Task: estimate the hybrid DFT (HSE06) result for a Si dangling bond back-bonded to three N atoms near the interface of Si3N4 on the polar faces of GaN (5.1 Å into the amorphous Si3N4 from interface 2, the N face, (000-1), of GaN against Si3N4, total charge 0, reaction: Si-H + HF → Si-F + H2) (remark: one path at one site in one model; not checked against measurements).
Answer: ΔE‡ (forward) 1.75 eV, reverse reaction barrier 0.75 eV and energy difference between final and initial states, E_f − Ei 1.00 eV

Task: estimate the DFT (r2SCAN) result for a free-standing 3.07 nm thick (111) film of Al3Sc [Pm-3m] (13-layer slab).
Answer: relaxed interlayer spacing d_1,2 (layers numbered from the top) 2.422 Å, relaxed interlayer spacing d_2,3 (layers numbered from the top) 2.386 Å and relaxed interlayer spacing d_3,4 (layers numbered from the top) 2.365 Å